First-principles data

r2SCAN meta-GGA predicts that wurtzite AlN with Ca on 16.7% of the cation sites and Ti on 16.7% of the cation sites ((0001) film at -2% biaxial strain, one quasi-random Al32Ca8Ti8N48 cell, lowest unconstrained path found for polarization reversal in 48 formula units) (remark: not checked against measurements) has a polarisation switching barrier of 58.9 meV per formula unit.
PBEsol on HSE06 geometries predicts that an Y substitutional on Ti paired with an Y substitutional on Ti in anatase TiO2 [I4_1/amd, tetragonal] (charge -1, spin 1/2, about C1 symmetry, nucleus: Ti with 6 O at 1.80 to 2.25 Å, 2.25 Å from the atom with the most spin) has an isotropic part of the ⁴⁷Ti hyperfine tensor of 1.73 MHz, an axial component of the ⁴⁷Ti hyperfine tensor, (A∥ − a_iso)/2 of -0.06 MHz, a C_Q(⁴⁷Ti) of -33.7 MHz and a spin density integrated over the atom's Voronoi cell of -0.011 electrons.
transition-state theory on r2SCAN+rVV10 gives one N2 molecule in a-SnO2 (at one cell's bottleneck, in a ring of 6 Sn and 6 O atoms, centred 1.28 Å from the nearest atom of the undisturbed glass, closest contact N to O 2.17 Å) (remark: not checked against measurements; a learned potential made the glass; bonds of the glass change; for the intact gas, which may also react with the glass; a lower path may be missing; uncertain by an order of magnitude or more; a real film may be far more permeable) a log10 of that cell's dilute-gas permeability in mol/(m s Pa) at 25 °C of -98.2, a log10 of that cell's dilute-gas permeability in mol/(m s Pa) at 200 °C of -67.7 and a log10 of that cell's dilute-gas permeability in mol/(m s Pa) at 400 °C of -52.3.
HSE06 hybrid DFT gives a Pt substitutional on Si in 3C-SiC [F-43m, cubic] (total spin moment of 0 μB in the +2 charge state and 1 μB in the +1 charge state) (remark: the same atoms are lower as another defect; such energies were too low in their lab check) a vertical optical emission energy, conduction band to defect, charge +2 before capture of 1.24 eV, a vertical photoionisation energy for electron release from charge state +1 of 1.82 eV, a vertical optical emission energy, defect to valence band, charge +1 before capture of 0.40 eV and a vertical valence-band-to-defect transition energy, initial charge +2 of 0.99 eV.